Calculated properties

Crystal	Symmetry	System	Theory	Remark	Result
Ta2MoCo8Ni	#156	neutral tantalum vacancy (next to 10 Co, 3 Ni and 3 Ta), 36-atom simulation cell	r²SCAN	-	D(E) averaged from about 0.4 eV below to about 0.4 eV above EF 1.037 states/eV per atom; spin polarisation in the vicinity of the Fermi level -29.04 %; M_tot per cell 41.61 Bohr magnetons; highest spin magnetic moment among all atomic sites 2.088 Bohr magnetons
Bi2SSe2 (001)	#62	5.8 Å thick layer	GGA-PBEsol	-	ionization potential 5.17 eV
Sc3P	#62	substitutional hafnium on the scandium site (3-fold site), substituted fraction x = 1/24	rev-vdW-DF2	doubtful: it includes the strain energy of another functional's geometry	substitution energy 0.11 eV
Sc2Rh5ZnB2	#127	substitutional selenium on the boron site, substituted fraction x = 1/8	HSE	-	D(E) averaged from about 0.4 eV below to about 0.4 eV above EF 0.254 states/eV per atom